Simulation summary

- Ag2Cu3In (010) surface (Cm, no. 8), t_film = 7.6 Å: r²SCAN E_surf 1.08 J m⁻²
- RbScTe2 (11-20) surface (R-3m, no. 166), t_film = 10.6 Å: PBEsol E_surf 0.42 J m⁻²